Computed values

Task: estimate the DFT (r2SCAN) result for Al (Fm-3m) (in shear on (110) along [1-10], other stresses relaxed).
Answer: linear-elastic shear modulus 38 GPa